According to HSE06@PBE, NaLiY2Se4 [Cm, no. 8] has a calculated lowest direct bandgap of 2.495 eV.
At the r2SCAN level, CaTi2Mn2O9 [Pmmn, no. 59] shows a magnetic moment of 0.4 μB per atom.
According to PBE, tetragonal strontium zirconate [I4/mcm, no. 140] (-3% strain applied along the [110] axis) (remark: doubtful) has a hole effective mass (harmonic mean over directions) of 0.774 m₀.
At the PBEsol level, SrAlSn [P63/mmc, no. 194] (remark: without LO-TO splitting) shows a highest Γ-point phonon frequency of 289 cm-1.
At the MACE-MPA-0 (machine-learned potential) level, Mn2GaB [Pmn21] shows a ΔH_f of -0.1 eV atom⁻¹.
According to RPBE, AuIn2Sn2 [Aea2, no. 41] (under biaxial strain of +3% in the (001) plane) (remark: doubtful) has a D(E) averaged from about 0.2 eV below to about 0.2 eV above E_F of 0.482 states/eV per atom.
Experimentally, InAs (F-43m) has a = 6.058 Å (zincblende, ambient conditions) and a density of 5.66 g/cm³ (300 K). At the LDA level, zinc-blende InAs [F-43m] shows a unit-cell parameter a of 6.027 angstrom, a mass density of 5.756 g/cm3, a mean nearest-neighbor separation of 2.610 angstrom, a shortest In–neighbor distance in the first coordination shell of 2.610 angstrom and a longest In–neighbour distance in the first coordination sphere of 2.610 angstrom.
At the optB86b-vdW level, TiSi3C4 [P-4m2, no. 115] (remark: doubtful) shows an electron effective mass of 0.38 m₀.
According to GW (G0W0 from PBE), LiF2H [R-3m, no. 166] (under biaxial strain of +1% in the (0001) plane) has a calculated lowest direct bandgap of 12.57 eV.
According to PBEsol, SnGeSi2O8 [Imm2, no. 44] (at 15 GPa) has a unit-cell parameter a of 6.046 angstrom, a unit cell dimension b of 6.172 angstrom, a lattice constant c of 5.705 angstrom, a mass density of 5.857 g/cm3, a mean nearest-neighbor separation of 1.787 angstrom and a shortest O–neighbor distance in the first coordination shell of 1.742 angstrom.
According to LDA, CoPd3GeSi3 [Pm, no. 6] (under biaxial strain of +1% in the (001) plane) has a calculated band gap of 0.0 eV.
In experiments on PbS (Fm-3m), the smallest direct gap is 0.41 eV (rocksalt, 300 K). At the GLLB-SC level, rocksalt lead sulfide shows a calculated lowest direct bandgap of 1.249 eV.
At the rev-vdW-DF2 level, WMo3S8 [Pmm2, no. 25] (under biaxial strain of +1.5% in the (010) plane) shows a hole effective mass (harmonic mean over directions) of 0.693 m₀, an E(ε) − E(0) of 6.418 meV per atom and a mean in-plane stress σ_∥ (positive = tensile) of 3.958 GPa.
According to r2SCAN, LuGaO3 [C2/m, no. 12] has a hole effective mass (harmonic mean over directions) of 1.288 m₀.
According to PBE, TiSnS4 [Imma, no. 74] (-1% strain applied along the [001] axis) has a longest Sn–neighbour distance in the first coordination sphere of 2.624 angstrom and a mean transverse strain ε_trans of 0.297 %.
According to PBE, TbFe4C4 [P42/nmc, no. 137] has a ΔH_f of 0.1 eV atom⁻¹.